Simulation summary

compound	space group	method	result
C₁₀H₁₄INO₃	P-1	r2SCAN+rVV10	elastic constant C45 0.4 GPa; elastic constant C46 0.7 GPa; elastic constant C56 -2.5 GPa
Ca₂RhPd₃Ga₄	P-4m2	r2SCAN meta-GGA	incompressibility 101 GPa